DFT results

Calculations on NaK2SbS3 (Cc) (start: r²SCAN) with GW (G0W0 from r2SCAN) yield a theoretical band gap Eg of 4.36 eV.